Simulation summary

crystal; symmetry; functional; average interband contribution to Im(ε) in the 800–2500 nm range
TaZnAl₄; Pmmm; r²SCAN; 34
Sc4Ga2Al5; P2/m; r²SCAN; 32
BaPb; Cmcm; r²SCAN; 8.2
Sc3NiIr2Sn3; P-62m; r²SCAN; 23
UCoAs2; P4/nmm; r²SCAN; 25
La₈As₄P₃S; R-3m; r2SCAN+rVV10; 1.7
TaNb₄W₃; Pmna; r²SCAN; 21
MgPt₆Al; P4/mmm; r²SCAN; 31
VW₂Al; P4₂/mmc; r²SCAN; 51
PrScSi; I4/mmm; r²SCAN; 18
HfZrCTe; P-6m2; r²SCAN; 30
SrMgGaAl₂; Imm2; r²SCAN; 22
Ba₃PdGa₃; Cmcm; r²SCAN; 25
YPt₂Ag; I4/mmm; r²SCAN; 16
Y₃Rh₃InSn₂; Amm2; r²SCAN; 28
La₃PSe₂; P-3m1; r2SCAN+rVV10; 0.58
Hf₂InC; R3m; r²SCAN; 25
Pd6As; P4/mmm; r²SCAN; 46
La₂Sc₂Sb₂P; I4/mmm; r2SCAN+rVV10; 16
HfTiNi4Al2; P-6m2; r²SCAN; 22
Y₄AuC₂S; P-6m2; r²SCAN; 6.0
Cu₃GeS₄; I-42m; r²SCAN; 3.5
Nb₂Ir₉Cu; P4/mmm; r²SCAN; 55
TlMnSe₂; R-3m; r²SCAN; 17